Calculated properties

With vdW-DF-cx, we obtain for Ga3AlN2AsP (space group Cm, No. 8) (biaxial ε∥ = -1.5%, (010) plane) a N(E) within ~0.2 eV of EF of 0.078 states/eV per atom.
With r2SCAN+rVV10, we obtain for WReTe4 (space group P-6m2) (at 3 GPa) a N(E) within ~0.2 eV of EF of 0.515 states/eV per atom.